Calculations on LiAlP2S6 in C2/c (at 300 K) with r2SCAN+rVV10 yield a median mean free path of heat-carrying phonons of 34 nm, a v_median of heat-carrying phonons of 2.9 km/s and a median phonon lifetime (heat-carrying modes) of 9.8 ps. With DFT-r2SCAN, we obtain for CuInCr4Se8 in F-43m (at 600 K) a median mean free path of heat-carrying phonons of 39 nm, a v_median of heat-carrying phonons of 2.3 km/s and a median phonon lifetime (heat-carrying modes) of 15 ps.